Computed values

With r²SCAN, we obtain for V₄AuC₂As (P-6m2, no. 187) a Fermi-level density of states of 0.67 per eV per atom.
Calculations on Mg₄Au₂Ga (R-3m, no. 166) with r²SCAN yield a Fermi-level density of states of 0.33 per eV per atom.
With r²SCAN, we obtain for V2CrPtN (P4/mmm) a Fermi-level density of states of 0.69 per eV per atom.
With r²SCAN, we obtain for Mg₃Ag₂Al (Fd-3m, no. 227) a Fermi-level density of states of 0.28 per eV per atom.
Calculations on TaNiSe₃ (P2₁/m, no. 11) with r2SCAN+rVV10 yield a Fermi-level density of states of 0.40 per eV per atom.
Calculations on Ca₃LaSe₄ (I4/mmm, no. 139) with r2SCAN+rVV10 yield a Fermi-level density of states of 0.25 per eV per atom.
With r²SCAN, we obtain for TiTa₅Nb₆ (Immm, no. 71) a Fermi-level density of states of 1.47 per eV per atom.
With r²SCAN, we obtain for HfCo₃B₂ (P6/mmm, no. 191) a Fermi-level density of states of 0.33 per eV per atom.
With r2SCAN+rVV10, we obtain for BaSrAuAl (R3m, no. 160) a Fermi-level density of states of 0.76 per eV per atom.
Calculations on Sr₂PtSi₃ (P6/mmm, no. 191) with r²SCAN yield a Fermi-level density of states of 0.41 per eV per atom.
With r²SCAN, we obtain for CaNi4Si4 (I4/m) a Fermi-level density of states of 0.16 per eV per atom.
Calculations on Cs₂HgU₃S₈ (Cm, no. 8) with r2SCAN+rVV10 yield a Fermi-level density of states of 0.14 per eV per atom.
With r²SCAN, we obtain for HfZr₃Cu₂ (P4/mmm, no. 123) a Fermi-level density of states of 0.83 per eV per atom.
Calculations on Pd₅AuIn₃ (P6₃/mcm, no. 193) with r²SCAN yield a Fermi-level density of states of 0.33 per eV per atom.
Calculations on NbNi4Al3 (R-3m) with r²SCAN yield a Fermi-level density of states of 0.58 per eV per atom.
With r²SCAN, we obtain for Ti₂Co₂Pt₂ZnAl (P-4m2, no. 115) a Fermi-level density of states of 0.34 per eV per atom.
Calculations on Mg₇Ag₂ (P-3m1, no. 164) with r²SCAN yield a Fermi-level density of states of 0.29 per eV per atom.
Calculations on SrCa5Ag6 (P2/m) with r²SCAN yield a Fermi-level density of states of 0.81 per eV per atom.
Calculations on LaYCo₂ (Pmc2₁, no. 26) with r²SCAN yield a Fermi-level density of states of 0.45 per eV per atom.
Calculations on CoIr₂Ge₄ (C2/m, no. 12) with r²SCAN yield a Fermi-level density of states of 0.46 per eV per atom.
Calculations on Y8PdGe3Te4 (R-3m) with r2SCAN+rVV10 yield a Fermi-level density of states of 0.43 per eV per atom.
With r²SCAN, we obtain for TiTa3Ir4 (P4/mmm) a Fermi-level density of states of 0.67 per eV per atom.
Calculations on Hf₂Ni₉Zn (P4/mmm, no. 123) with r²SCAN yield a Fermi-level density of states of 0.42 per eV per atom.
Calculations on Sc₆RhZn₅ (Cmmm, no. 65) with r²SCAN yield a Fermi-level density of states of 0.57 per eV per atom.